Calculated properties

HgZnSTe (R3m), (11-20) slab, 4.3 Å thick by PBE -> surface energy 0.1 J/m²
W2MoSi6 (C2/m), (100) surface, 7.9 Å film by PET-MAD-S 1.6 (machine-learned potential) -> surface energy 2.1 J/m²
NiAs-type vanadium phosphide, (10-10) slab, 10.9 Å thick by PBE -> surface energy 1.6 J/m²
GaCaGeH (P3m1), (11-20) slab, 4.2 Å thick by LDA (remark: doubtful: it includes the strain energy of another functional's geometry) -> surface energy 1.0 J/m²